First-principles data

- MgCd2ZnO4 (space group Imma), electrons: HSE06 + spin-orbit coupling thermoelectric power at 900 K and a carrier density of 1e+18 cm⁻³ -444 μV K⁻¹, thermoelectric power at 900 K and a carrier density of 1e+19 cm⁻³ -251 μV K⁻¹, thermoelectric power at 900 K and a carrier density of 1e+20 cm⁻³ -93 μV K⁻¹
- monoclinic SrGa2As2 (space group P2/m), holes: HSE06 + spin-orbit coupling thermoelectric power at 900 K and a carrier density of 1e+18 cm⁻³ 486 μV K⁻¹, thermoelectric power at 900 K and a carrier density of 1e+19 cm⁻³ 349 μV K⁻¹, thermoelectric power at 900 K and a carrier density of 1e+20 cm⁻³ 161 μV K⁻¹